Calculated properties

- TaC (Fm-3m), Bi migration by the vacancy mechanism, on C's site, paired with a vacancy of C: r2SCAN meta-GGA Bader charge of Bi in the lowest-energy configuration -0.71 e, μ(Bi) in the lowest-energy state 0 Bohr magnetons, relaxation volume in the lowest-energy state 19.8 Å³, closest Bi-Ta contact in the lowest-energy structure 2.57 Å, closest Bi-C contact in the lowest-energy structure 3.03 Å
- α-cristobalite SiO2(101) slab bearing 4.9 NH2 per square nanometer of surface, band of the antisymmetric Hf-Cl stretch of Cl bonded to Hf (mixed with the symmetric Hf-N stretch of NH2 bonded to Hf and Si; one mode per cell) at the reacting site after the step N-H* + HfCl4 → N-HfCl3* + HCl, 1.6 nm² per periodic cell: DFT (PBEsol) (remark: one of several forms of this termination; the product may have lower forms) mean internuclear distance r of the bonds taking part in the stretch 2.406 Å
- cristobalite-like GeSe2 (I-42d, no. 122), Pt(Ge) center, μi = μi(pure element) for every species: HSE06 hybrid DFT (remark: a hybrid suits this metal reservoir poorly; not checked against measurements) defect formation enthalpy with the Fermi energy at midgap 1.59 eV, most stable charge state with the Fermi level at midgap -1 e, formation energy (charge -1, Fermi level at VBM) 2.81 eV, formation energy (charge -2, Fermi level at VBM) 4.54 eV, formation energy (charge -3, Fermi level at VBM) 6.75 eV, formation energy (charge -4, Fermi level at VBM) 9.15 eV
- hydroxylated monoclinic HfO2(-111), with 2.3 terminal OH and 2.3 bridging OH per nm², reaction O-H* + Cu(dmap)2 → O-Cu(dmap)* + Hdmap (first ligand exchange; dmap = 1-dimethylamino-2-propoxo), 1.31 nm² cell: RPBE//r2SCAN+rVV10 (remark: r2SCAN+rVV10 missed its lab check on barriers) activation barrier relative to the adsorbed state 0.33 eV, transition-state energy relative to the separated reactants 0.90 eV, activation energy of the reverse reaction starting from the adsorbed products 0.68 eV
- amorphous In-Ga-Zn oxide (In:Ga:Zn = 3:1:2), O atom (bonded to 1 In and 2 Zn; 3.57 Å from the defect) at an O vacancy with one H 2.8 Å away (charge -1; as H on metal; the missing O was bonded to 1 In, 1 Ga and 2 Zn; the metals nearest to the vacant site are Ga at 1.5 Å, In at 1.8 Å, Zn at 2.7 Å, Zn at 2.9 Å and Zn at 3.0 Å): r2SCAN meta-GGA (remark: such values missed their lab check; a learned potential made the glass; it may ionize in a larger cell; metals trap two of the electrons, and in HSE06 such forms are almost never as stable as charge +1) C_Q(¹⁷O) 4.05 MHz, EFG asymmetry parameter η 0.05
- amorphous In3GaZn2O8 capped with amorphous HfO2, In atom (bonded to 5 O at 2.05 to 2.32 Å; 2.2 Å from the defect's centre; 3.8 Å into the amorphous In3GaZn2O8 from the interface) at an O vacancy with added 2 H (charge +4; 2.1 Å into the amorphous In3GaZn2O8 from the interface) in a stack: r2SCAN ΔSCF on HSE06 geometries (remark: atoms' shifts narrowly missed their lab check; one small model of the interface; includes a wider rearrangement of the stack; the passivant doesn't stay bonded at the defect) In 3d BE shift vs. the same atom without the defect 1.28 eV
- Er-doped polar orthorhombic ZrO2 (Pca2₁) with Er on 6.25% of cation sites and charge-compensating vacancies on 1.56% of O sites, epitaxially strained to the (001) plane of the polar phase at -2% biaxial strain, in its own lowest-energy orientation, single Zr30Er2O63 SQS: DFT (PBEsol) (remark: not checked against measurements) minimum pseudocubic lattice parameter 4.963 Å, intermediate-length cell edge in the pseudocubic setting 5.159 Å, longest edge of the pseudocubic cell 5.289 Å
- zircon-type ZrSiO4, nearest-neighbor V(O)–F(O) pair, lowest-energy configuration for each charge state: HSE06 hybrid DFT (remark: not checked against measurements) thermodynamic transition level ε(+3/+1) relative to the valence band maximum at a hydrostatic volumetric strain of -1.5% 3.233 eV, thermodynamic transition level ε(+3/+1) relative to the valence band maximum at a hydrostatic volumetric strain of +1.5% 3.401 eV, CTL (+3/+1) referenced to the valence band edge, -2% in-plane biaxial strain on (001) 3.176 eV, CTL (+3/+1) referenced to the valence band edge, +2% in-plane biaxial strain on (001) 3.428 eV, CTL (+3/+1) from the valence band edge at -1% strain, [100] uniaxial loading, most favourable orientation 3.287 eV, CTL (+3/+1) from the valence band edge at +1% strain, [100] uniaxial loading, most favourable orientation 3.353 eV
- 3 HfI4(g) + 4 (CH3)2NNH2(g) → Hf3N4(s) + 4 CH3NCH2(g) + 12 HI(g): r2SCAN+rVV10//rev-vdW-DF2 (remark: this method missed its lab check, putting depositions too far uphill) ΔEel for the reaction 5.70 eV, reaction free energy ΔG(T = 200 °C, pi = 1 bar for each gas) -1.90 eV, reaction free energy ΔG(T = 300 °C, pi = 1 bar for each gas) -3.08 eV, reaction free energy ΔG(T = 400 °C, pi = 1 bar for each gas) -4.27 eV
- an As vacancy with added H near the interface of Al2O3 on cation-terminated In0.5Ga0.5As(001), 4.9 Å into the In0.5Ga0.5As from interface 1, the upper cation-terminated (001) face of In0.5Ga0.5As against Al2O3: r2SCAN meta-GGA (remark: one site in one model; one charge is only metastable; the same calculation in HSE06 missed its lab check) E(+2/+1) − EV, with EV of In0.5Ga0.5As 0.24 eV, E(+1/0) − EV, with EV of In0.5Ga0.5As -0.21 eV
- cleavage of bromine from surface-bound SiH2Br, with SiH2 and Br both staying adsorbed, on Mo5Si3(110) terminated by silicon: rev-vdW-DF2 (remark: this method missed its lab check) intrinsic activation energy of the surface step, from the adsorbed reactant 0.73 eV
- non-crystalline Ga-Zn oxide of metal composition Ga:Zn = 1:5, O atom (neighbours Ga at 1.84 Å (which has 4 O), Ga at 1.88 Å (4 O), Ga at 1.97 Å (3 O); 3.52 Å from the defect) at an O vacancy (charge 0; the missing O was bonded to 1 Ga and 3 Zn; nearest metals Ga at 1.6 Å, Zn at 1.7 Å, Zn at 2.6 Å, Zn at 2.8 Å and Ga at 3.2 Å), 1 eV smearing, energy calibration from the experimental ZnO peak position: LAK with a full core hole on r2SCAN geometries (remark: such values missed their lab check; a learned potential made the glass) O K-edge onset energy (σ = 0.25 Mb) 532.51 eV, center of mass of the O K-edge XAS spectrum between 528 and 548 eV 538.76 eV, energy position of peak 1 of 3 in the O K-edge X-ray absorption near-edge structure 534.3 eV, E_peak (O K-edge XAS, 2nd of 3 peaks) 536.8 eV, O K-edge XANES peak position (peak 3 of 3) 539.8 eV
- amorphous SnO2, one Ar atom, at one cell's bottleneck, in a ring of 5 Sn and 5 O atoms, centred 1.1 Å from the nearest atom of the undisturbed glass, closest contact Ar to O 2.54 Å: r2SCAN+rVV10 (remark: not checked against measurements; a learned potential made the glass; bonds of the glass change; a lower path may be missing) ETS − E_gas for permeation (TS: highest point of the easiest path through the glass, gas: free-gas reference state) 4.96 eV, ETS − E_min for diffusion (TS: highest point of the easiest path through the glass, min: lowest-energy site) 3.10 eV, zero-point energy correction to the permeation barrier 0.03 eV
- cluster-model (Si10, H-capped, (100)-like) edge Si(OH)F-Si bond under oxidation by H2O2 with HF in aqueous solution, 3 additional explicit waters, 1 M preassociated etchant, alternative (not the lowest) path, multistep oxidation: PBE0-D3(BJ)/SMD//B3LYP-D4 (remark: this method missed its lab check) free energy of activation ΔG_act (25 °C, max. rise from reactants or any prior minimum) 58.9 kJ/mol
- adatom-reconstructed clean Ge(111)-2×2, reaction PH2C(CH3)3(g) → PH2* + C(CH3)3* (dissociative adsorption; PH2 goes to the Ge rest atom and C(CH3)3 to the Ge adatom) at an adatom and the nearest rest atom (bare Ge and bare Ge), in-plane supercell area 1.66 nm²: transition-state theory on rev-vdW-DF2//r2SCAN+rVV10 (remark: r2SCAN+rVV10 missed its lab check on barriers) log10 k (s⁻¹) for barrier crossing from the adsorbed state, 300 °C 0.9, log10 k (s⁻¹) for barrier crossing from the adsorbed state, 400 °C 2.6, log10 k (s⁻¹) for barrier crossing from the adsorbed state, 500 °C 3.9
- reaction Ru(C6H6)(chd)* + O* → Ru(chd)* + cyclo[CH(O)CHCHCHCHCH]* on Ru(0001) precovered with 5.0 O per nm², 1.59 nm² cell, chd: 1,3-cyclohexadiene: harmonic transition-state theory on rev-vdW-DF2 (remark: this method missed its lab check on clean surfaces' barriers; only an estimate, as no saddle converged; may be too fast, as any rise to the separated fragments isn't counted) log10 of the forward reaction rate per site in s⁻¹ at unit coverages and 200 °C -0.5, log10 of the forward reaction rate per site in s⁻¹ at unit coverages and 300 °C 1.7, log10 of the forward reaction rate per site in s⁻¹ at unit coverages and 400 °C 3.3
- tetragonal (P42/nmc) ZrO2 with Y on 3.12% of the cation sites and Cl on 1.56% of the anion sites, stress-free, one quasi-random Zr31YO63Cl cell: DFT (PBEsol) (remark: the same calculation in r2SCAN+rVV10 missed its lab check) relative energy with respect to the ferroelectric Pca2_1 phase 34.7 meV per formula unit
- Ir(111), with a quarter layer of O in fcc hollows (2×2), band of the antisymmetric C-H stretch of CH2 bonded to C and Ir (one mode per cell) at the reacting site after the step Pt(MeCp)Me3 → C9H15Pt* + H* (Pt(MeCp)Me3 dissociates at a C-H bond of the ring's methyl), 1.0 nm² per periodic cell: rev-vdW-DF2 (remark: the product may have lower forms) mean internuclear distance r of the bonds taking part in the stretch 1.100 Å
- gas-phase silylation Ru(acac)2(CO)2 + SiH2Cl2 → Ru(SiHCl2)(acac)(CO)2 + Hacac, Hacac: acetylacetone (enol), acac: acetylacetonate: PW6B95-D3(BJ)//ωB97X-D3(BJ) (remark: not checked against measurements; part of the path wasn't followed, so the barrier may be higher) Δ‡H at 298 K (singlet PES, referenced to separated reactants) 82.9 kJ/mol
- hydroxylated alpha-phase Al2O3 (0001) with 15.3 × 10¹⁴ bridging OH groups per cm², C atom (in C4H10AlO3; bonded to 2 H, C and Al; one of 2 alike) of the adsorbed product of the step O-AlEt2* + O3 → O-AlEt(CH2CH2-OOOH)* (earlier: AlEt3 monomer binds at O-H and loses Et as C2H6), coverage 0.73 × 10¹⁴ cm⁻²: r2SCAN ΔSCF on r2SCAN+rVV10 geometries (remark: its lab check passed, but had no case like this; the product may have lower forms) EB(C 1s) (adsorbate-free surface E_vac = 0, calibrated to one experimental line) 287.33 eV
- c-BN, nearest-neighbor H(i)–Mg(B) pair, net charge 0 e: r2SCAN meta-GGA (remark: such values missed their lab check) initial-state N 1s core-level shift ΔEB with respect to the perfect crystal for the atom at 0.4 Å from the defect centre 0.47 eV, mean N 1s BE shift vs. defect-free bulk in the initial-state approximation (3 atoms 2.7 Å from the defect centre, lower-valued of 2 groups at this distance) -1.62 eV, initial-state N 1s core-level binding energy shift relative to the pristine crystal, averaged over 3 atoms at 2.7 Å from the defect center (higher value of 2 inequivalent site types at that distance) 0.36 eV
- rock salt Al0.67Sc0.33N with Ca on 4.17% of the cation sites and Hf on 4.17% of the cation sites, stress-free, one quasi-random Al28Sc16Hf2Ca2N48 cell: DFT-LDA (remark: the same calculation in r2SCAN+rVV10 missed its lab check) total energy relative to the wurtzite structure -4.4 meV per formula unit
- gaseous [GaI3]2, name: gallium triiodide dimer: binary-encounter-Bethe (BEB) theory on G0W0 levels//ωB97X-D3(BJ) (remark: this method missed its lab check) maximum total electron-impact ionization cross section 38.0 Å²
- HBr on an AlN(10-10) slab terminated by one NH2 per top Al atom and one H per top N atom, coverage 1.08 per nm², reacted: split into Br (unbound) and H (on N), 1 Br-H bond opened: HSE06-D3//r2SCAN+rVV10 (remark: not checked against measurements; other products may be lower) adsorption energy of the reacted state relative to the gas-phase molecule (negative if exothermic) -1.79 eV
- Au(111) (clean surface), surface Au atom (bonded to 9 Au, and to Mo of the adsorbate; level with the adsorbate-free surface's top heavy atom; one of 2 alike) beside the adsorbed product of the step MoO2Cl2 → MoO2Cl* + Cl*, coverage 0.86 × 10¹⁴ cm⁻²: RPBE ΔSCF on r2SCAN+rVV10 geometries (remark: its lab check passed, but had no case like this; the real surface's full reconstruction is left out; the product may have lower forms) EB(Au 4f7/2) (EF = 0, calibrated to one experimental line) 83.71 eV, Au 4f7/2 BE shift from the substrate signal -0.23 eV
- gaseous Ti(NH2)(NMe2), name: amido(dimethylamido)titanium: binary-encounter-Bethe (BEB) theory on G0W0 levels//ωB97X-D3(BJ) (remark: not checked against measurements; a structure keeps a stray imaginary mode) total ionization cross section at an incident electron energy of 50 eV 16.1 Å², total ionization cross section at an incident electron energy of 70 eV 16.8 Å², total ionization cross section at an incident electron energy of 100 eV 16.3 Å², total ionization cross section at an incident electron energy of 200 eV 13.0 Å², total ionization cross section at an incident electron energy of 500 eV 7.66 Å², total ionization cross section at an incident electron energy of 1000 eV 4.65 Å²
- amorphous Ga-Zn oxide (Ga:Zn = 5:1), O atom (bonded to 3 Ga and 1 Zn; 3.04 Å from the defect) at an O vacancy holding one H (charge -1; as H on metal; the missing O was bonded to 3 Ga and 1 Zn; nearest metals Ga at 1.6 Å, Ga at 1.7 Å, Ga at 2.3 Å, Zn at 2.6 Å and Ga at 3.4 Å): LAK on r2SCAN geometries (remark: such values missed their lab check; a learned potential made the glass; metals trap two of the electrons) C_Q(¹⁷O) 2.46 MHz
- Ga(CH3)3 on bare Nb(110), coverage 0.81 per nm², reacted: split into GaCH3 (on Nb) and 2 × CH3 (on Nb), 2 Ga-C bonds opened: r2SCAN+rVV10 (remark: this method missed its lab check; other products may be lower) adsorption energy of the reacted state relative to the gas-phase molecule (negative if exothermic) -3.67 eV
- reaction Rh(C2H4)2(acac)* → Rh(C2H4)2* + acac* on Rh(211) precovered with 7.9 NH per nm², 1.78 nm² cell, acac: acetylacetonate: rev-vdW-DF2 Rh-O bond length in the transition state (breaking bond) 2.24 Å, TS imaginary mode frequency with a frozen slab (absolute value) 64 1/cm, net adsorbate charge at the transition state from Bader analysis -0.23 e, ZPE correction to Ea,fwd -0.06 eV
- wurtzite AlN(0001) film sandwiched between two Pt(111) electrodes under short-circuit boundary conditions, 8 cation planes thick, fcc Pt strained to fit the film, single domain, with 1/3 O added for each outermost cation at its top interface, polarized toward the top interface: r2SCAN+rVV10 (remark: not checked against measurements; an electrode reconstructed; an interface reacted; an electrode reconstructed in the reference capacitor; includes any change in the interface's reconstruction) relative formation energy ΔEf (stoichiometric interface as zero, O2 reservoir at 0 K, uncorrected) -1.69 eV per O added
- transition structure for formation of TiCl4 and SiCl3CH3 via gas-phase ligand exchange of Ti(CH3)Cl3 with SiCl4, on the singlet surface: ωB97X-D3(BJ) breaking titanium–carbon bond distance 2.24 Å, Mayer bond order of the breaking Ti–C bond 0.68, breaking silicon–chlorine bond distance 2.09 Å, Mayer bond order of the breaking Si–Cl bond 0.99, interatomic distance R(Ti-Cl) of the incipient bond 2.65 Å, forming-bond Ti-Cl Mayer BO 0.38
- Ru at the Al site in the (111)-oriented Al3Sc/TiN coincidence-lattice interface with Ti-terminated TiN, substituting for Al 1.1 Å from the interface plane, one solute atom per 0.87 nm², matched at 1:4 surface cells, rotated by 0°, TiN strained by -3.4% and -3.4%: r2SCAN meta-GGA (remark: not checked against measurements; an idealized interface, with no sites tried inside the TiN) impurity segregation energy with respect to a substitutional lattice site in bulk Al3Sc (negative if bound) 0.72 eV